formula	space group	system	functional	remark	result
YTaCo4B4	P4/mmm	neutral B vacancy (4-fold site), 40-atom cell, from the pure elements	GGA-PBEsol	-	formation energy 2.46 eV
Co₈FeWVTi	Cm, monoclinic	-	r²SCAN	-	N(E) within ~0.4 eV of E_F 0.948 states/eV per atom
InAu₃Sc₂(101̄0) slab	P3̄m1, trigonal	d_slab = 12.3 Å	mBEEF	doubtful: it includes the strain energy of another functional's geometry	surface energy 1.14 J m-2
PtW	Amm2, orthorhombic	-	r²SCAN+rVV10	-	N(E) within ~0.4 eV of E_F 0.544 states/eV per atom